DFT results

| Crystal | Space group | Case | experimental value | Functional | Remark | Result |
|---|---|---|---|---|---|---|
| Ge$_2$HfN$_8$Si$_3$ | Pm | - | - | LAK | doubtful | hole mass (harmonic mean over directions) 1.820 m_e |
| VMnC | I-4m2 | (100) surface, 7.9 Å film | - | PBEsol | doubtful | work function 4.61 eV |
| intermetallic FeGa(110) | Pm$\bar{3}$m | 6.1 Å film | - | r²SCAN | - | magnetic moment 1.35 μB/atom |
| ruthenium metal (Ru) | Fm$\bar{3}$m | - | - | PBE | - | density of states within about 0.4 eV of the Fermi level 1.021 states/eV per atom |
| SnPtS4 | C2/m | - | - | PET-MAD-S 1.6+D3(BJ) (machine-learned potential) | - | formation energy -0.57 eV/atom |
| intermetallic Fe$_2$Co$_2$PtNi | P4/mmm | - | - | PBE | - | lowest optical phonon at the zone centre (negative if imaginary) 99.65 cm⁻¹ |
| ordered W$_{0.5}$Mo$_{0.5}$C | Pmm2 | neutral C self-interstitial, 32-atom cell | - | r²SCAN+SOC | - | density of states within about 0.4 eV of the Fermi level 0.189 states/eV per atom |
| Al$_2$NP(11$\bar{2}$0) | P3m1 | 8.6 Å film | - | HSE06 | - | computed smallest direct gap 1.954 eV |
| ZnSiN2 | P3m1 | neutral N vacancy (next to 3 Si and 1 Zn), 36-atom cell | - | PBE | doubtful: the moment doesn't fit the electron count, so bands are partly filled on this k-mesh | net spin moment of the cell 0.777 μB; largest spin moment on one atom 0.071 μB |
| 9R metallic lithium | R$\bar{3}$m | neutral single vacancy (site 2 of 2), 48-atom cell | - | PBE | - | density of states within about 0.4 eV of the Fermi level 0.456 states/eV per atom |
| SrAs (strontium arsenide) | P$\bar{6}$2m | (10$\bar{1}$0) surface, 7.1 Å film | - | PBEsol | - | work function 2.92 eV |
| S$_2$Se$_2$SnTi | - | ultrathin sheet | - | PBEsol | - | work function 6.01 eV |
| ordered Zn$_{0.25}$Cd$_{0.75}$Te | P$\bar{4}$3m | - | - | r²SCAN+D3(BJ) | - | volume 32.9 Å³/atom |
| intermetallic KPb$_2$ | Fd$\bar{3}$m | neutral K monovacancy, 24-atom cell | - | PBEsol | - | density of states within about 0.4 eV of the Fermi level 0.417 states/eV per atom |
| zinc(II) sulfide (ZnS) | P3m1 | neutral Zn monovacancy (site 1 of 8), 48-atom cell | undoped ZnS (phase not stated): band gap = 3.6 eV (bulk) | PBEsol+D3 | doubtful: the moment doesn't fit the electron count, so bands are partly filled on this k-mesh | computed widest gap near the Fermi level 1.863 eV; computed gap between filled and empty levels 0.000 eV |
| GeNi$_3$PdSi(010) | P2$_1$/m | 3.8 Å film | - | PBE | - | mean distance to the nearest neighbour 2.326 Å; distance between the film's outermost nuclei 2.655 Å; shortest distance between two atoms 2.298 Å |